First-principles data

r2SCAN gives the (30$\bar{1}$) Cd$_2$OS surface in Cm, monoclinic (Cd termination above CdO$_2$S$_2$, from the bulk band edges) a valence band maximum below the vacuum level of 5.87 eV.